| Crystal | Symmetry | Functional | Calculated Eg^dir [eV] |
|---|---|---|---|
| H8Mg3Os | P-3m1 | HSE06 | 4.68 |